With r2SCAN meta-GGA, we obtain for He trapped at a vacancy of Nb in NbAl<sub>3</sub> intermetallic [I4/mmm] (He with 12 Al in its coordination shell, energy to create the vacancy included, uptake from He gas, Nb removed to a pure Nb reservoir) (remark: not checked against measurements) a solution energy without ZPE correction of 3.81 eV and a zero-point-corrected energy of solution ΔE<sub>sol</sub> of 3.89 eV. Calculations on Mn incorporated on the Nb sublattice (Mn<sub>Nb</sub>) in niobium nitride NbN [P-6m2] (chemical potentials bounded by the elemental phases or spontaneous vacancy formation, competing compounds not considered) with r2SCAN meta-GGA (remark: not checked against measurements) yield a heat of solution of bulk manganese at the Nb-rich limit of 2.09 eV and a heat of solution of bulk manganese at the N-rich limit of -0.57 eV. Calculations on an extra Ag atom in organosilicate glass (SiCOH) with one methyl group to three Si (q = -1, midgap Fermi level, mean over the most stable site in each supercell) with HSE06 on r²SCAN geometries (remark: not checked against measurements; the glass is a bond-switching model) yield a solution energy relative to a free Ag atom of 2.11 eV. Calculations on Na on Ni's site in NiSi2 [Fm-3m] with r2SCAN meta-GGA (remark: not checked against measurements) yield a solution energy of Na relative to bulk Na and bulk Ni of 6.40 eV. With PBEsol on r²SCAN geometries, we obtain for a substitutional Hf dopant (Hf<sub>Ti</sub>) in Ti [P6<sub>3</sub>/mmc] (remark: not checked against measurements) a solution energy of Hf relative to bulk Hf of 0.15 eV. Calculations on Mo incorporated on the Al sublattice (Mo<sub>Al</sub>) in AuAl<sub>2</sub> intermetallic [Fm-3m] (chemical potentials bounded by the elemental phases or spontaneous vacancy formation, competing compounds not considered) with r2SCAN meta-GGA (remark: not checked against measurements; may not be converged with the cell's size) yield a heat of solution of bulk molybdenum at the Au-rich limit of 1.97 eV and a heat of solution of bulk molybdenum at the Al-rich limit of 2.70 eV. With r2SCAN meta-GGA, we obtain for Ga incorporated on the C sublattice (Ga<sub>C</sub>) in molybdenum carbide Mo<sub>2</sub>C [Pbcn] (chemical potentials bounded by the elemental phases or spontaneous vacancy formation, competing compounds not considered) (remark: not checked against measurements) a heat of solution of bulk gallium at the Mo-rich limit of 3.99 eV and a heat of solution of bulk gallium at the C-rich limit of 4.50 eV. With PBEsol on r²SCAN geometries, we obtain for Zr incorporated on the Si sublattice (Zr<sub>Si</sub>) in C<sub>2</sub>SiTi<sub>3</sub> [P6<sub>3</sub>/mmc] (remark: not checked against measurements) a solution energy of Zr relative to bulk Zr and bulk Si of 1.63 eV. With optB86b-vdW on r²SCAN geometries, we obtain for Cd incorporated on the Si sublattice (Cd<sub>Si</sub>) in rhodium silicide RhSi [Pnma] (chemical potentials bounded by the elemental phases or spontaneous vacancy formation, competing compounds not considered) (remark: not checked against measurements) a heat of solution of bulk cadmium at the Rh-rich limit of 0.99 eV and a heat of solution of bulk cadmium at the Si-rich limit of 2.56 eV. With r2SCAN meta-GGA, we obtain for K incorporated on the Al sublattice (K<sub>Al</sub>) in Ru<sub>2</sub>Al<sub>3</sub> intermetallic [I4/mmm] (most favorable crystallographically distinct site, rich conditions limited only by the pure elements or spontaneous vacancies, no other intermetallics or compounds included) (remark: not checked against measurements) a heat of solution of bulk potassium at the Ru-rich limit of 5.66 eV and a heat of solution of bulk potassium at the Al-rich limit of 6.94 eV. Calculations on Sb on Ti's site in TiTaN2 [I41/amd] (an ordered alloy) with PBEsol on r²SCAN geometries (remark: not checked against measurements) yield a solution energy of Sb relative to bulk Sb and bulk Ti of 8.07 eV. Calculations on Bi incorporated on the Pt sublattice (Bi<sub>Pt</sub>) in PtAl<sub>2</sub> intermetallic [Fm-3m] with r2SCAN meta-GGA (remark: not checked against measurements) yield a solution energy of Bi relative to bulk Bi and bulk Pt of 3.33 eV. Calculations on Cd incorporated on the N sublattice (Cd<sub>N</sub>) in vanadium nitride VN [P-6m2] (chemical potentials bounded by the elemental phases or spontaneous vacancy formation, competing compounds not considered) with RPBE on r²SCAN geometries (remark: not checked against measurements; a structure wasn't relaxed in its final electronic state) yield a heat of solution of bulk cadmium at the V-rich limit of 10.21 eV and a heat of solution of bulk cadmium at the N-rich limit of 12.16 eV. With PBEsol on r²SCAN geometries, we obtain for Rh incorporated on the Ta sublattice (Rh<sub>Ta</sub>) in tantalum nitride Ta<sub>4</sub>N<sub>5</sub> [I4/m] (remark: not checked against measurements) a solution energy of Rh relative to bulk Rh and bulk Ta of 4.96 eV. With optB86b-vdW on r²SCAN geometries, we obtain for Na on Si's site in Ni3Si [Pm-3m] (rich limits set by the pure elements or spontaneous vacancies, ignoring other compounds) (remark: not checked against measurements) a heat of solution of bulk sodium at the Ni-rich limit of 2.09 eV and a heat of solution of bulk sodium at the Si-rich limit of 3.90 eV. With r²SCAN+rVV10 on r²SCAN geometries, we obtain for a single interstitial W atom in a-Ta<sub>3</sub>N<sub>5</sub> (q = +6, midgap Fermi level, mean over the most stable site in each supercell) (remark: not checked against measurements; a learned potential made the glass; the glass settled further in some cells) a solution energy referenced to bulk W of -4.59 eV and a solution energy relative to a free W atom of -12.94 eV. Calculations on an O interstitial (O<sub>i</sub>) in tantalum nitride Ta<sub>5</sub>N<sub>6</sub> [P6<sub>3</sub>/mcm] (minimum-energy configuration, O uptake from O<sub>2</sub> gas) with PBEsol on rescaled r²SCAN geometries (remark: not checked against measurements; the real crystal is probably full of vacancies, unlike this ideal one) yield a solution energy without ZPE correction of 0.90 eV and a heat of solution with the ZPE correction calculated in r2SCAN of 0.96 eV. Calculations on an extra Ta atom in amorphous Si3N4 (charge +4, Fermi level at mid-gap, mean over cells' lowest sites) with HSE06 on r²SCAN geometries (remark: not checked against measurements; a learned potential made the glass; the guest binds to a flaw of the glass in some cells) yield a solution energy relative to a free Ta atom of -3.19 eV. With PBEsol on r²SCAN geometries, we obtain for an interstitial Ag atom in amorphous SiOC with 9% C and no H (total cell charge 0, mean over cells of the lowest-energy site) (remark: not checked against measurements; the glass is a bond-switching model) a solution energy referenced to bulk Ag of 2.83 eV and a solution energy relative to a free Ag atom of -0.26 eV. Calculations on a Na interstitial (Na<sub>i</sub>) in CNTi<sub>2</sub> [I4<sub>1</sub>/amd] (chemically ordered alloy) with r2SCAN meta-GGA (remark: not checked against measurements) yield a solution energy of Na relative to bulk Na of 9.72 eV. Calculations on interstitial In in NbC [Fm-3m] with RPBE on r²SCAN geometries (remark: not checked against measurements; the ideal crystal is unstable in this method; it pushes an atom of C off its site) yield a solution energy of In relative to bulk In of 10.77 eV. Calculations on an interstitial Co in PSG, P/Si = 0.125 (q = +3, midgap Fermi level, mean over the most stable site in each supercell) with r2SCAN meta-GGA (remark: not checked against measurements; the glass is a bond-switching model; charge or spin leaves the guest in some cells; an electronic state is unsure) yield a solution energy referenced to bulk Co of 7.37 eV and a solution energy relative to a free Co atom of 2.74 eV. With r²SCAN+rVV10 on rescaled r²SCAN geometries, we obtain for F trapped at a vacancy of N in niobium nitride Nb<sub>4</sub>N<sub>3</sub> [I4/mmm] (the lowest of the inequivalent N sites, F coordinated by 6 Nb, vacancy formation included, F supplied by HF releasing H<sub>2</sub>, removed N to the pure element) (remark: not checked against measurements) a solution energy without ZPE correction of 3.28 eV and a heat of solution with the ZPE correction calculated in r2SCAN of 3.22 eV. Calculations on Mn incorporated on the Ru sublattice (Mn<sub>Ru</sub>) in ruthenium silicide RuSi [Pm-3m] with r2SCAN meta-GGA (remark: not checked against measurements) yield a solution energy of Mn relative to bulk Mn and bulk Ru of 0.73 eV.